Calculated properties

Compound, Case, Method, DOS within ~0.2 eV of EF [states/eV per atom]
tantalum selenide TaSe2, 2D sheet, HSEsol, 0.491